Calculated properties

decomposition of Si2H6* to SiH3SiH2* + H* over Ni/Si-terminated NiSi(111) in the presence of coadsorbed CO (8.6 nm⁻²), lateral cell area: 1.16 nm²
functional: optB88-vdW//rev-vdW-DF2
remark: not checked against measurements; the surface itself rearranges; the layer rearranges into a higher form than its reference, and a lower one may exist
reaction energy relative to isolated adsorbed species, without coadsorbate interactions: 0.13 eV

V_O carrying 2 extra H atoms near the amorphous HfO2/single-layer WS2 interface, at a depth of 1.1 Å in amorphous HfO2 from interface 1
functional: HISS
remark: one site in one model; shallow levels aren't counted; the passivant doesn't stay bonded at the defect; the defect moves or rebonds away from this site
stable defect charge at E_F = E_V of 1L-WS2: 4 e
most stable charge state for E_F at the CBM of single-layer WS2: 2 e

the reaction Si2H6* + Cl* → SiH3SiH2* + HCl* on Rh(211) precovered with 5.6 Cl per nm², 1.07 nm² cell
functional: optB88-vdW//rev-vdW-DF2
remark: not checked against measurements; an adsorbed state may be short-lived; only a state on top of the layer, and a chemisorbed one may have been missed; it may split as it lands; a bond is so stretched that an adsorbate may be little more than its pieces
reaction energy relative to isolated adsorbed species, without coadsorbate interactions: -1.18 eV

thermal ALD of CoSi2 on Co/Si-terminated CoSi2(110) from Co(EtCp)2, then SiH2Cl2, doses: 10 Pa for 2 s then 100 Pa for 10 s, with 5 s purges
functional: a mean-field microkinetic model on RPBE//rev-vdW-DF2 (worse than guessing on published processes)
remark: this model missed its lab check; growth from the precursor alone may be false; the model has no sink for the precursor's carbon, so any that stays limits growth; some by-products' volatility is assumed; saturation is unsure, as dense layers rebuild the surface; no growth of CoSi2; that may be false, as this functional puts deposition too far uphill
net per-cycle Co growth at 400 °C: 0.00 atoms/nm²
net per-cycle Si growth at 400 °C: 0.00 atoms/nm²

amorphous In-Ga oxide (In:Ga = 1:1), O atom (bonded to 2 In and 1 Ga; 2.93 Å from the defect) at interstitial H (charge +1; as a hydroxyl; nearest metals Ga at 2.3 Å, Ga at 2.4 Å, Ga at 2.7 Å, Ga at 2.8 Å and In at 2.9 Å)
functional: DFT (r2SCAN)
remark: such values missed their lab check; a learned potential made the glass
C_Q (e²qQ/h) of ¹⁷O: 5.80 MHz
quadrupolar asymmetry parameter η_Q: 0.36

Co (space group Fm-3m), adsorbed atomic H on the (111) surface, unreconstructed, with the B step (close-packed, with a triangular microfacet), on the vicinal (332) surface with terraces 11.3 Å wide, one H per 7.3 Å of step, with H in the terrace's middle, in an hcp hollow, bonded to 3 Co of the terrace
functional: RPBE on rescaled PBEsol geometries
remark: not checked against measurements
relative energy ΔE with respect to the most favorable terrace site: 0.02 eV

substitutional F at the O site in a-InGaZnO with In:Ga:Zn = 3:1:2, mean over 3 sites with 3 In around the defect's anion, Fermi level at the conduction band minimum, against ½F2 and ½O2
functional: hybrid DFT (HSE06)
remark: a learned potential made the glass; not checked against measurements; some sites trap no further electrons
energy required to form the defect in charge state +1: -0.83 eV

(101) surface of α-cristobalite SiO2 with 4.9 chlorine atoms per square nanometer, etch step (*O)SiCl3 + HCl(g) → *OH + SiCl4(g) (HCl breaking the last Si-O back bond; once the site has reacted with 2 HCl), 1.63 nm² slab model
functional: transition-state theory on RPBE//r²SCAN+rVV10
remark: r2SCAN+rVV10 missed its lab check on barriers
log10 of the elementary-step rate per free surface site in s⁻¹ from the gas at p = 1 Torr and T = 25 °C: -33.0
log10 of the elementary-step rate per free surface site in s⁻¹ from the gas at p = 1 Torr and T = 250 °C: -18.0
log10 of the elementary-step rate per free surface site in s⁻¹ from the gas at p = 1 Torr and T = 600 °C: -9.9

rock-salt PbSe (space group No. 225), substitutional Sn impurity at the Se site, each chemical potential set to the energy per atom of the pure element
functional: rev-vdW-DF2 with HSE06 band edges
remark: a lower state may be missing; not checked against measurements
formation energy ΔE_f with the Fermi level at the center of the bandgap: 2.63 eV
most stable charge state with the Fermi level at midgap: -2 e

4H-SiC, substitutional As impurity at the Si site complexed with the F interstitial, 4H polytype, charge 0, on the Si site with 4 C at 1.88 to 1.89 Å, atom: F with 3 Si at 1.87 to 1.90 Å and 6 C at 2.26 to 2.31 Å, part of the defect
functional: HSE06 ΔSCF on r²SCAN geometries
remark: such values missed their lab check, which had only other elements
F 1s binding energy minus that of fluorine substituting for carbon in charge state +1: -2.41 eV

[TaO(C2H4NO2)2(OH)2]⁻(aq), pentagonal bipyramidal, singlet, ligand bound by 2 amine N and 2 carboxyl O; ligand, in any protonation state: glycinate
functional: B3LYP-D4/C-PCM with no outer waters
maximum harmonic frequency ω_max: 3815 1/cm

amorphous In-Ga-Zn-O (In:Ga:Zn = 2:1:3), O atom (neighbours Zn at 1.94 Å (which has 4 O), Zn at 2.00 Å (5 O), Zn at 2.04 Å (4 O), Zn at 2.17 Å (5 O)), defect-free, melt-quenched sample 7, broadened by 1 eV, energy scale aligned to the experimental peak of ZnO
functional: r²SCAN with half a core hole
remark: not checked against measurements; a learned potential made the glass
cross section at the 1st of 4 maxima in the O K-edge NEXAFS spectrum: 1.18 Mb
O K-edge XAS intensity at the top of peak 2 of 4 (as a cross section): 0.59 Mb
oxygen K-edge X-ray absorption cross section at peak 3 of 4: 0.48 Mb
photoabsorption cross-section σ at O K-edge peak 4 of 4: 0.46 Mb

β-Ga2O3 (space group C2/m) doped with 1.6×10²¹ cm⁻³ V (4.17% substitution on the Ga sublattice), neutral impurity under periodic boundary conditions, site surrounded by 6 O, site-symmetry group m (C_s), cell held at the undoped r2SCAN lattice, without spin-orbit coupling
functional: DFT (r2SCAN)
remark: not checked against measurements
average energy of the lowest minority-spin V d-like level in the conduction band referenced to the VBM: 4.65 eV
bottom of the lowest minority-spin V d level in the conduction band, above the valence band edge: 4.49 eV
top of the lowest V d level for minority spin inside the conduction band, VBM-referenced: 4.85 eV
filling of the lowest minority-spin V d level in the conduction band: 0.0 %
percentage of the lowest minority-spin V d level in the conduction band residing on V: 82 %

gaseous SiF2(OSiMe3), name: difluoro(trimethylsiloxo)silicon
functional: CCSD(T)//ωB97X-D3(BJ)
remark: not checked against measurements
vertical ionisation energy (VIE): 9.20 eV
IE_ad (rearranged cation structure): 5.96 eV
vertical first electron affinity: 1.14 eV
AEA: 2.10 eV
vertical electron detachment energy of the anion: 3.14 eV

Ga_As near the Al2O3/In0.5Ga0.5As(110) interface, 3.1 Å into the In0.5Ga0.5As from interface 1, the upper (110) face of In0.5Ga0.5As against Al2O3, at a site bonded to 2 Ga + 2 In, Fermi level at the VBM of In0.5Ga0.5As, against α-Ga and grey As
functional: HISS
remark: one site in one model; a hybrid's energy for a metal is a doubtful reference; not checked against measurements
formation energy of the +2 charge state: 1.88 eV
formation energy of the +1 charge state: 2.16 eV
formation energy of the 0 charge state: 2.14 eV
formation energy of the -1 charge state: 3.04 eV
formation energy of the -2 charge state: 3.94 eV

Ru adatom on free-standing graphene with a 21.8° tilt grain boundary of pentagon-heptagon pairs
functional: HSE06+rVV10 on r²SCAN+rVV10 geometries
remark: not checked against measurements
out-of-plane migration barrier through the layer, starting at the deepest site: 5.63 eV

wet-etch step in which aqueous OH⁻ breaks the Sn-O bond of the SnO2 cluster model Sn(OH)3-OSn(OH)3, explicit solvation by 6 extra waters, 1 molar etchant, hydrolytic mechanism
functional: ωB97M-V/SMD//B3LYP-D4
remark: this method missed its lab check; includes the metal's uptake of water; the metal may hold too few waters; forms with a further bridge, which can be much lower, were left out
ΔG of the product complex vs. separated reactants (25 °C): -151.4 kJ mol⁻¹

gas-phase formation of Mo(OH)2F4 and HF from Mo(OH)F5 and H2O by protonolysis
functional: PW6B95-D3(BJ)//ωB97X-D3(BJ)
remark: the same calculation in ωB97M-V missed its lab check on transition metals' reaction enthalpies
Δ_rH(298 K): 7.1 kJ mol⁻¹

Sc-terminated ScSi(010) with subsurface interstitial O, axes c < a < b, the most weakly bound atom of an adsorbed layer of 5.2 O atoms/nm² (3 per cell), with the others left on the surface, most stable site 2.15 to 4.3 Å deep
functional: r²SCAN+rVV10 on rescaled rev-vdW-DF2 geometries
remark: the same calculation in rev-vdW-DF2 missed its lab check on pure metals; metastable, as a structure with a displaced host atom lies lower
energy with respect to surface-adsorbed O: 0.42 eV

H3O⁺-assisted cleavage of the Si–N bond of Si(OH)3-NHSi(OH)3 (a Si3N4 model cluster) by H3PO4 in water, 3 additional explicit water molecules, 1 M preassociated etchant, associative pathway
functional: B3LYP-D4/C-PCM
remark: this method missed its lab check; ωB97M-V's Si-N barriers are far below those from measured etch rates
Gibbs energy change at 25 °C on going from the structure at the foot of the ωB97M-V barrier to the one at its top: 31.8 kJ mol⁻¹

amorphous indium gallium oxide with an atomic In:Ga ratio of 3:1, O atom (neighbours Ga at 1.88 Å (which has 4 O), In at 2.09 Å (5 O), In at 2.15 Å (5 O); 2.45 Å from the defect) at an O vacancy holding one H (charge +1; as H on metal; the missing O was bonded to 3 In and 1 Ga; nearest metals Ga at 1.8 Å, In at 2.2 Å, In at 2.3 Å, In at 2.8 Å and Ga at 3.4 Å)
functional: HSE06 on r²SCAN geometries
remark: such values missed their lab check; a learned potential made the glass
C_Q (e²qQ/h) of ¹⁷O: 6.01 MHz
quadrupolar asymmetry parameter η_Q: 0.38

initially bare HfN(100), after adsorbing 2.5 F per nm², reaction 1/2 F2(g) → F(surface), 0.81 nm² cell
functional: r²SCAN+rVV10
remark: not checked against measurements
avg. reaction energy, zero to current coverage: -5.53 eV
mean differential reaction energy over the coverage step from 1.2 per nm² to this coverage: -5.49 eV

otherwise clean Si(001)-2×1, reaction SnCl3* → SnCl2* + Cl* (decomposition of an adsorbed fragment; the group's Cl moves to a surface Si atom that is three or more bonds from its site, and its Sn atom bonds to a surface Si atom that is three or more bonds from its site) at neighbouring atoms of two dimers in one row (Si-SnCl3 and Si-Cl), 2.36 nm² cell
functional: r²SCAN+rVV10
remark: a state with two lone dangling bonds may have a lower, spin-polarized form; the surface rearranged as it relaxed
zero-point correction to the reaction energy: 0.02 eV

monoclinic ZrO2 (space group No. 14), substitutional Cl impurity at the O site complexed with a substitutional La impurity at the Zr site, charge state +1, total spin 1/2, O site with CN = 3 (avg. O–Zr 2.09 Å), point group ≈ C1
functional: hybrid DFT (HSE06)
remark: this charge is never the stable one
integrated spin density summed over all Cl sites: 0.15 electrons
integrated spin density summed over all La sites: 0.00 electrons
integrated spin density summed over all O sites: 0.86 electrons
integrated spin density summed over all Zr sites: -0.01 electrons